Computed values

- sinoite (Si$_2$ON$_2$), iron at an interstitial site (Fe$_{i}$): HSE06 (remark: a lower state may be missing; less sure for a partly filled d or f shell; the host's gap may be too narrow; this method missed its lab check) (2−/3−) CTL above the VBM 6.22 eV, (2−/3−) CTL below the CBM 0.37 eV
- N-doped amorphous In-Zn-O (one N_O, In:Zn = 1:3), 4-fold O site, pre-defect Zn–O distances 1.92/1.96/1.99/2.02 Å: r2SCAN (remark: a learned potential made the glass; not checked against measurements, and a related check on crystals missed; one site in one model; in a larger cell the conduction band may take its electrons) (1+/1−) CTL above the VBM 0.92 eV
- ZnGaInO$_4$ (P2/m), rhodium substituting for gallium (RhGa), chemically ordered cations, lowest-energy relaxed structure in each charge state: DD-r2SCAN (remark: not checked against measurements) (1+/0) CTL above the VBM 1.88 eV, d(E$_T$ − E$_V$)/dp, +1/0 level -4 meV/GPa, pressure coefficient of E$_C$ − ε(+1/0) 27 meV/GPa
- 2H-WS2 (P63/mmc), Bi on S's site: r2SCAN+rVV10 with HSE06 band edges (remark: spin-orbit coupling matters here, and is left out; this method missed its lab check) (0/1−) CTL above the VBM 0.30 eV, (0/1−) CTL below the CBM 1.28 eV
- zircon-type HfSiO$_4$, phosphorus substituting for silicon (PSi), net spin moment: 1 μB for charge -4, 0 μB for charge -5: HSE06 (remark: it has rearranged away from the named sites; one charge is never the lowest (negative U); an unsure charge correction) (4−/5−) CTL above the VBM 6.52 eV, (4−/5−) CTL below the CBM 0.73 eV
- monoclinic ZrO2 (P21/c), interstitial F next to interstitial H, in its lowest form at each charge: DD-r2SCAN (remark: not checked against measurements) (1+/0) CTL above the VBM 1.41 eV, d(E$_T$ − E$_V$)/dp, +1/0 level 26 meV/GPa, pressure coefficient of E$_C$ − ε(+1/0) -24 meV/GPa
- zincite (ZnO), hydrogen at an interstitial site complexed with nitrogen substituting for oxygen (H$_{i}$–N$_{O}$), lowest formation energy configuration for each q: HSEsol (remark: not checked against measurements) (1+/0) CTL above the VBM 0.18 eV, d(E$_T$ − E$_V$)/dp, +1/0 level -33 meV/GPa, pressure coefficient of E$_C$ − ε(+1/0) 47 meV/GPa
- α-Al$_2$O$_3$, molybdenum at an interstitial site (Mo$_{i}$), lowest formation energy configuration for each q: HSE06 (remark: not checked against measurements) (1+/0) CTL above the VBM 5.99 eV, d(E$_T$ − E$_V$)/dp, +1/0 level -1 meV/GPa, pressure coefficient of E$_C$ − ε(+1/0) 52 meV/GPa
- zinc blende GaP (F$\bar{4}$3m), titanium substituting for gallium (TiGa), lowest formation energy configuration for each q: DD-r2SCAN (remark: not checked against measurements) (1+/0) CTL above the VBM 0.67 eV, d(E$_T$ − E$_V$)/dp, +1/0 level 2 meV/GPa, pressure coefficient of E$_C$ − ε(+1/0) -20 meV/GPa [experiment: GaP (F-43m): defect level above the valence band 1 eV (for Ti, donor)]
- Al$_7$InN$_8$ (Cm), tantalum substituting for aluminum (TaAl), chemically ordered alloy, 4b site, 4 N neighbors, mean bond length 1.90 Å: r2SCAN with HSE06 band edges (remark: spin-orbit coupling matters here, and is left out; less sure for a partly filled d or f shell; the host's gap may be too narrow) (2+/1+) CTL above the VBM 3.22 eV, (2+/1+) CTL below the CBM 1.31 eV, (1+/0) CTL above the VBM 3.93 eV, (1+/0) CTL below the CBM 0.60 eV
- 4H-SiC (P6$_3$mc), silver substituting for silicon (AgSi), at the h site of Si, total magnetic moment 2 μ_B for q = -1 and 1 μ_B for q = -2: HISS (remark: the spin is unsure; this method missed its lab check) (1−/2−) CTL above the VBM 2.29 eV, (1−/2−) CTL below the CBM 1.39 eV
- quartz (SiO$_2$) (P3$_2$21), mercury substituting for silicon (HgSi), lowest formation energy configuration for each q: HSEsol (remark: a doubtful state; not checked against measurements) (0/1−) CTL above the VBM 3.18 eV